MoNaO3F (space group C2/m, #12) by HSE06 -> mean atomic volume 15.1 Å^3/atom
AgNaAs2S4 (space group C2, #5) by r2SCAN -> ρ 3.96 g cm⁻³, decomposition energy (negative if stable) 33 meV/atom, E_coh 3.10 eV/atom